Ge2Hf3Si2Ti (space group Fmmm) was studied in PBEsol, where its formation energy from the elements equals -0.52 eV/atom.

AlGaN10Sc6Y2 (space group P1) was studied in r2SCAN (remark: doubtful: it includes the strain energy of another functional's geometry), where its formation energy from the elements equals -1.79 eV/atom.

Within PET-OMat-S (machine-learned potential), WZ indium phosphide is found to have a formation energy from the elements of -0.23 eV/atom. In the lab, InP (F-43m) shows a formation enthalpy of -88.7 kJ/mol (298 K).

Within revPBE, RbKTc2O8 (space group I-4) is found to have a formation energy from the elements of -1.76 eV/atom.

An atomically thin sheet of ZrTe2 (zirconium ditelluride) (space group P-3m1) (1L) was studied in PBE+D3(BJ), where its formation energy from the elements equals -0.74 eV/atom.

Within PBEsol, Tl3InGa2C3 (space group P-62m) is found to have a formation energy from the elements of 0.82 eV/atom.

Within LAK, Ge2SnSiO8 (space group P1) (remark: doubtful: it includes the strain energy of another functional's geometry) is found to have a formation energy from the elements of -2.04 eV/atom.

Hf2O8TiZr (space group P-1) was studied in SCAN (remark: doubtful: it includes the strain energy of another functional's geometry), where its formation energy from the elements equals -3.71 eV/atom.

AsCoLi (space group P4/nmm) was studied in LDA (remark: doubtful: it includes the strain energy of another functional's geometry), where its formation energy from the elements equals -0.55 eV/atom.

Hf2ZrTiTe8 (space group P2/m) was studied in optB88-vdW, where its formation energy from the elements equals -0.85 eV/atom.

RhCuAl2 (space group P4/mmm) was studied in LDA (remark: doubtful: it includes the strain energy of another functional's geometry), where its formation energy from the elements equals -0.64 eV/atom.

Within MACE-MPA-0 (machine-learned potential), Cd3HfSb4SrZn (space group Pm) is found to have a formation energy from the elements of -0.24 eV/atom.